DFT results

At the r2SCAN with semicore states level, a Zn atom (bonded to 4 O at 1.93 to 2.00 Å) in amorphous InGaZnO4 of low density (5.53 g/cm³) (defect-free, quenched sample 5) (remark: such values missed their lab check; a learned potential made the glass) shows a nuclear quadrupole coupling constant C_Q of ⁶⁷Zn of 21.4 MHz.